Calculated properties

We ran r2SCAN+rVV10 on Rb2HfSe3 in Cmcm, No. 63 and found that its density of states effective mass for electrons is 1.3 m₀, its effective density of states in the conduction band at 300 K is 3.9e+19 cm^-3, its CB1–CB2 separation is 0.91 eV, its effective mass of holes is 0.60 m₀, its hole DOS effective mass is 1.5 m₀ and its valence band effective density of states Nv at 300 K is 4.5e+19 cm^-3.

When Nd(HF)(BF4)2F in P2_1/m, No. 11 is calculated with r2SCAN meta-GGA, the density of states effective mass for electrons is 4.5 m₀, the effective density of states in the conduction band at 300 K is 2.4e+20 cm^-3, the CB1–CB2 separation is 0.11 eV, the effective mass of holes is 5.6 m₀, the hole DOS effective mass is 9.8 m₀ and the valence band effective density of states Nv at 300 K is 7.7e+20 cm^-3.

When Cs2LiMoF6 in Fm-3m, No. 225 is calculated with r2SCAN+U, the density of states effective mass for electrons is 22 m₀, the effective density of states in the conduction band at 300 K is 2.6e+21 cm^-3, the energy separation to the next conduction band of the same spin is 0.00 eV, the effective mass of holes is 18 m₀, the hole DOS effective mass is 13 m₀ and the valence band effective density of states Nv at 300 K is 1.2e+21 cm^-3.

We ran r2SCAN+U on BaNiO2 in Cmcm, No. 63 and found that its density of states effective mass for electrons is 1.8 m₀, its effective density of states in the conduction band at 300 K is 5.9e+19 cm^-3, its CB1–CB2 separation is 0.04 eV, its effective mass of holes is 1.7 m₀, its hole DOS effective mass is 3.2 m₀ and its valence band effective density of states Nv at 300 K is 1.4e+20 cm^-3.

We ran r2SCAN meta-GGA on NaBe2In3F8 in P-3m1 and found that its density of states effective mass for electrons is 1.2 m₀, its effective density of states in the conduction band at 300 K is 3.3e+19 cm^-3, its CB1–CB2 separation is 0.96 eV, its effective mass of holes is 3.3 m₀, its hole DOS effective mass is 11 m₀ and its valence band effective density of states Nv at 300 K is 8.9e+20 cm^-3.

When Cs3KAu2H6 in P-3m1, No. 164 is calculated with r2SCAN+rVV10, the density of states effective mass for electrons is 2.2 m₀, the effective density of states in the conduction band at 300 K is 8e+19 cm^-3, the CB1–CB2 separation is 0.26 eV, the effective mass of holes is 0.94 m₀, the hole DOS effective mass is 1.4 m₀ and the valence band effective density of states Nv at 300 K is 4.2e+19 cm^-3.

When Sr2PtHfO6 in P2_1/c, No. 14 is calculated with r2SCAN meta-GGA, the density of states effective mass for electrons is 2.4 m₀, the effective density of states in the conduction band at 300 K is 9.3e+19 cm^-3, the CB1–CB2 separation is 0.00 eV, the effective mass of holes is 3.0 m₀, the hole DOS effective mass is 6.7 m₀ and the valence band effective density of states Nv at 300 K is 4.3e+20 cm^-3.

When C10H8Cl2O4 in P-1, No. 2 is calculated with r2SCAN+rVV10, the density of states effective mass for electrons is 9.2 m₀, the effective density of states in the conduction band at 300 K is 7e+20 cm^-3, the CB1–CB2 separation is 0.11 eV, the effective mass of holes is 9.6 m₀, the hole DOS effective mass is 8.5 m₀ and the valence band effective density of states Nv at 300 K is 6.2e+20 cm^-3.

We ran r2SCAN+rVV10 on ZnBeTe2 in Cm, No. 8 and found that its density of states effective mass for electrons is 1.7 m₀, its effective density of states in the conduction band at 300 K is 5.3e+19 cm^-3, its CB1–CB2 separation is 0.02 eV, its effective mass of holes is 0.40 m₀, its hole DOS effective mass is 0.65 m₀ and its valence band effective density of states Nv at 300 K is 1.3e+19 cm^-3.

When C9H18N4O2 in P-1, No. 2 is calculated with r2SCAN+rVV10, the density of states effective mass for electrons is 4.6 m₀, the effective density of states in the conduction band at 300 K is 2.5e+20 cm^-3, the CB1–CB2 separation is 0.03 eV, the effective mass of holes is 17 m₀, the hole DOS effective mass is 10 m₀ and the valence band effective density of states Nv at 300 K is 8.1e+20 cm^-3.

When Cs2Ce2Se5 in Cmce, No. 64 is calculated with r2SCAN+rVV10, the density of states effective mass for electrons is 14 m₀, the effective density of states in the conduction band at 300 K is 1.4e+21 cm^-3, the CB1–CB2 separation is 0.00 eV, the effective mass of holes is 1.9 m₀, the hole DOS effective mass is 5.9 m₀ and the valence band effective density of states Nv at 300 K is 3.6e+20 cm^-3.

We ran r2SCAN+U on Mn2P3O10 in P-1, No. 2 and found that its density of states effective mass for electrons is 6.0 m₀, its effective density of states in the conduction band at 300 K is 3.7e+20 cm^-3, its energy separation to the next conduction band of the same spin is 0.06 eV, its energy of the opposite-spin conduction band minimum above the CBM is 2.28 eV, its effective mass of holes is 7.0 m₀ and its hole DOS effective mass is 5.1 m₀.

We ran r2SCAN meta-GGA on AgBiMo2O8 in I-4m2, No. 119 and found that its density of states effective mass for electrons is 2.5 m₀, its effective density of states in the conduction band at 300 K is 9.6e+19 cm^-3, its CB1–CB2 separation is 0.65 eV, its effective mass of holes is 3.7 m₀, its hole DOS effective mass is 4.8 m₀ and its valence band effective density of states Nv at 300 K is 2.6e+20 cm^-3.

We ran r2SCAN meta-GGA on GeNb2O6 in R3m, No. 160 and found that its density of states effective mass for electrons is 12 m₀, its effective density of states in the conduction band at 300 K is 1e+21 cm^-3, its CB1–CB2 separation is 0.42 eV, its effective mass of holes is 7.3 m₀, its hole DOS effective mass is 16 m₀ and its valence band effective density of states Nv at 300 K is 1.6e+21 cm^-3.

When KZnInF6 in P-31c, No. 163 is calculated with r2SCAN meta-GGA, the density of states effective mass for electrons is 0.64 m₀, the effective density of states in the conduction band at 300 K is 1.3e+19 cm^-3, the CB1–CB2 separation is 0.55 eV, the effective mass of holes is 31 m₀, the hole DOS effective mass is 27 m₀ and the valence band effective density of states Nv at 300 K is 3.5e+21 cm^-3.

We ran r2SCAN meta-GGA on La2SiO5 in C2/c, No. 15 and found that its density of states effective mass for electrons is 0.84 m₀, its effective density of states in the conduction band at 300 K is 1.9e+19 cm^-3, its CB1–CB2 separation is 0.42 eV, its effective mass of holes is 2.6 m₀, its hole DOS effective mass is 3.5 m₀ and its valence band effective density of states Nv at 300 K is 1.6e+20 cm^-3.

We ran r2SCAN meta-GGA on CaTeO4 in Pbcn, No. 60 and found that its density of states effective mass for electrons is 0.57 m₀, its effective density of states in the conduction band at 300 K is 1.1e+19 cm^-3, its CB1–CB2 separation is 0.57 eV, its effective mass of holes is 5.1 m₀, its hole DOS effective mass is 6.0 m₀ and its valence band effective density of states Nv at 300 K is 3.7e+20 cm^-3.

We ran r2SCAN meta-GGA on Cs2NaAgF6 in Fm-3m, No. 225 and found that its density of states effective mass for electrons is 4.4 m₀, its effective density of states in the conduction band at 300 K is 2.3e+20 cm^-3, its energy separation to the next conduction band of the same spin is 0.08 eV, its effective mass of holes is 11 m₀, its hole DOS effective mass is 10 m₀ and its valence band effective density of states Nv at 300 K is 8.4e+20 cm^-3.

When RbKOs2O8 in I-4m2, No. 119 is calculated with r2SCAN meta-GGA, the density of states effective mass for electrons is 9.9 m₀, the effective density of states in the conduction band at 300 K is 7.9e+20 cm^-3, the energy separation to the next conduction band of the same spin is 0.09 eV, the energy of the opposite-spin conduction band minimum above the CBM is 0.25 eV, the effective mass of holes is 9.2 m₀ and the hole DOS effective mass is 4.9 m₀.

We ran r2SCAN meta-GGA on Tb(CH3ON)2(HCO2)3 in C2, No. 5 and found that its density of states effective mass for electrons is 10 m₀, its effective density of states in the conduction band at 300 K is 8.3e+20 cm^-3, its CB1–CB2 separation is 0.06 eV, its effective mass of holes is 5.7 m₀, its hole DOS effective mass is 5.8 m₀ and its valence band effective density of states Nv at 300 K is 3.5e+20 cm^-3.

We ran r2SCAN meta-GGA on RbKOsF6 in P312 and found that its density of states effective mass for electrons is 22 m₀, its effective density of states in the conduction band at 300 K is 2.7e+21 cm^-3, its energy separation to the next conduction band of the same spin is 0.00 eV, its energy of the opposite-spin conduction band minimum above the CBM is 2.26 eV, its hole DOS effective mass is 16 m₀ and its valence band effective density of states Nv at 300 K is 1.6e+21 cm^-3.

We ran r2SCAN meta-GGA on Cs2KFe(CN)6 in P2_1/c, No. 14 and found that its density of states effective mass for electrons is 15 m₀, its effective density of states in the conduction band at 300 K is 1.4e+21 cm^-3, its energy separation to the next conduction band of the same spin is 0.00 eV, its energy of the opposite-spin conduction band minimum above the CBM is 3.18 eV, its hole DOS effective mass is 14 m₀ and its valence band effective density of states Nv at 300 K is 1.3e+21 cm^-3.

We ran r2SCAN+rVV10 on Cs2NpS2Cl2 in I4/mmm, No. 139 and found that its density of states effective mass for electrons is 4.1 m₀, its effective density of states in the conduction band at 300 K is 2.1e+20 cm^-3, its energy separation to the next conduction band of the same spin is 0.00 eV, its effective mass of holes is 1.5 m₀, its hole DOS effective mass is 3.1 m₀ and its valence band effective density of states Nv at 300 K is 1.3e+20 cm^-3.

When Hf2Pt2GaBi in I-42d, No. 122 is calculated with r2SCAN meta-GGA, the density of states effective mass for electrons is 0.78 m₀, the effective density of states in the conduction band at 300 K is 1.7e+19 cm^-3, the CB1–CB2 separation is 0.29 eV, the effective mass of holes is 0.71 m₀, the hole DOS effective mass is 2.1 m₀ and the valence band effective density of states Nv at 300 K is 7.4e+19 cm^-3.

We ran r2SCAN+rVV10 on InIrSe3 in R-3, No. 148 and found that its density of states effective mass for electrons is 0.15 m₀, its effective density of states in the conduction band at 300 K is 1.4e+18 cm^-3, its CB1–CB2 separation is 1.71 eV, its effective mass of holes is 1.0 m₀, its hole DOS effective mass is 3.5 m₀ and its valence band effective density of states Nv at 300 K is 1.7e+20 cm^-3.

We ran r2SCAN meta-GGA on TlCeCuS3 in Cmcm, No. 63 and found that its density of states effective mass for electrons is 21 m₀, its effective density of states in the conduction band at 300 K is 2.4e+21 cm^-3, its CB1–CB2 separation is 0.00 eV, its effective mass of holes is 2.0 m₀, its hole DOS effective mass is 3.9 m₀ and its valence band effective density of states Nv at 300 K is 2e+20 cm^-3.

We ran r2SCAN meta-GGA on GaBF4 in I-42m, No. 121 and found that its density of states effective mass for electrons is 2.3 m₀, its effective density of states in the conduction band at 300 K is 8.9e+19 cm^-3, its CB1–CB2 separation is 1.20 eV, its effective mass of holes is 3.2 m₀, its hole DOS effective mass is 7.1 m₀ and its valence band effective density of states Nv at 300 K is 4.8e+20 cm^-3.

We ran r2SCAN meta-GGA on LiBi2InO6 in R3 and found that its density of states effective mass for electrons is 3.3 m₀, its effective density of states in the conduction band at 300 K is 1.5e+20 cm^-3, its CB1–CB2 separation is 2.73 eV, its effective mass of holes is 2.7 m₀, its hole DOS effective mass is 9.5 m₀ and its valence band effective density of states Nv at 300 K is 7.3e+20 cm^-3.

We ran r2SCAN meta-GGA on Am(BF4)3 in P6_3/m, No. 176 and found that its density of states effective mass for electrons is 25 m₀, its effective density of states in the conduction band at 300 K is 3e+21 cm^-3, its energy separation to the next conduction band of the same spin is 0.00 eV, its energy of the opposite-spin conduction band minimum above the CBM is 2.59 eV, its hole DOS effective mass is 28 m₀ and its valence band effective density of states Nv at 300 K is 3.7e+21 cm^-3.

When BaMg2Se3 in Immm, No. 71 is calculated with r2SCAN+rVV10, the density of states effective mass for electrons is 0.44 m₀, the effective density of states in the conduction band at 300 K is 7.2e+18 cm^-3, the CB1–CB2 separation is 1.00 eV, the effective mass of holes is 0.49 m₀, the hole DOS effective mass is 0.56 m₀ and the valence band effective density of states Nv at 300 K is 1e+19 cm^-3.

We ran r2SCAN+rVV10 on Li2CaCeTe4 in P2/m, No. 10 and found that its density of states effective mass for electrons is 41 m₀, its effective density of states in the conduction band at 300 K is 6.6e+21 cm^-3, its CB1–CB2 separation is 0.00 eV, its effective mass of holes is 1.2 m₀, its hole DOS effective mass is 3.2 m₀ and its valence band effective density of states Nv at 300 K is 1.4e+20 cm^-3.

We ran r2SCAN+rVV10 on SrCa3Te4 in Cmmm, No. 65 and found that its density of states effective mass for electrons is 0.84 m₀, its effective density of states in the conduction band at 300 K is 1.9e+19 cm^-3, its CB1–CB2 separation is 0.01 eV, its effective mass of holes is 0.61 m₀, its hole DOS effective mass is 1.1 m₀ and its valence band effective density of states Nv at 300 K is 2.8e+19 cm^-3.